Calculated properties

| Formula | Case | Method | Remark | Result |
|---|---|---|---|---|
| bare Si0.5Ge0.5(100), with buckled dimers (p(2×2)) | O atom (bonded to O, and to Si of the surface) of intact adsorbed O3, coverage 0.82 per nm² | r2SCAN+rVV10 | one random arrangement of the alloy; at best metastable, as a reacted form is lower | bond distance R(O–O) 1.53 angstrom; adsorbate–substrate bond distance d(O–Si) 1.69 angstrom; z coordinate relative to the highest non-hydrogen atom of the slab without adsorbate 1.1 angstrom |
| monoclinic zirconium(IV) oxide | interstitial oxygen neighboring interstitial oxygen, defect charge -2, C1 point symmetry | DFT-r2SCAN | - | O–O bond length at the defect 1.438 angstrom; net spin magnetic moment 0 μB |